Calculations on F on O's site in Ge(SeO3)2 (space group Pa-3) with DD-RSH-CAM yield a (+/0) thermodynamic transition level above the valence band edge of 3.61 eV, a (+/0) thermodynamic transition level below the conduction band edge of 3.34 eV, a (0/−) thermodynamic transition level above the valence band edge of 5.42 eV and a (0/−) thermodynamic transition level below the conduction band edge of 1.53 eV.
Calculations on Zn vacancy in zinc-blende ZnS (space group F-43m) with hybrid DFT (HSE06) (remark: further charges may be stable) yield a (2+/0) thermodynamic transition level above the valence band edge of 0.64 eV, a (2+/0) thermodynamic transition level below the conduction band edge of 2.73 eV, a (0/2−) thermodynamic transition level above the valence band edge of 0.97 eV and a (0/2−) thermodynamic transition level below the conduction band edge of 2.40 eV.
Calculations on tellurium at the antimony position (TeSb) in valentinite (Sb2O3) with hybrid DFT (HSE06) yield a (+/3−) thermodynamic transition level above the valence band edge of 2.16 eV and a (+/3−) thermodynamic transition level below the conduction band edge of 1.03 eV.
With r2SCAN with HSE06 band edges, we obtain for a gallium-site vacancy (VGa) in monoclinic ordered Ga0.125Al0.875N (space group No. 8) a (2−/3−) thermodynamic transition level above the valence band edge of 3.25 eV and a (2−/3−) thermodynamic transition level below the conduction band edge of 1.98 eV.
Calculations on magnesium at the sodium position (MgNa) in cubic Na2S with r2SCAN with HSE06 band edges yield a (+/0) thermodynamic transition level above the valence band edge of 3.42 eV and a (+/0) thermodynamic transition level below the conduction band edge of 0.11 eV.
Calculations on sulfur at the oxygen position (SO) in B-type Sc2O3 (on the 2a site, fractional coordinates 0, 0, 0) with DD-RSH-CAM (remark: further charges may be stable) yield a (4+/2+) thermodynamic transition level above the valence band edge of 1.48 eV, a (4+/2+) thermodynamic transition level below the conduction band edge of 4.95 eV, a (2+/0) thermodynamic transition level above the valence band edge of 2.05 eV and a (2+/0) thermodynamic transition level below the conduction band edge of 4.38 eV.
Calculations on C on O's site next to interstitial Li in beta-Ga2O3 (space group C2/m) with PBE0 (remark: C_O–Li_i(+5) may not be converged; the host may rearrange around C_O–Li_i(+4); the host may rearrange around C_O–Li_i(+5)) yield a (5+/4+) thermodynamic transition level above the valence band edge of 2.15 eV.
With hybrid DFT (HSE06), we obtain for the fluorine–carbon complex (F_i–C_O) in monoclinic ZrO2 (remark: C_O–F_i(+2) can rearrange into a lower defect; C_O–F_i(0) can rearrange into a lower defect; the host may rearrange around C_O–F_i(0); C_O–F_i can rearrange into a lower defect) a (2+/0) thermodynamic transition level above the valence band edge of 3.03 eV and a (2+/0) thermodynamic transition level below the conduction band edge of 2.18 eV.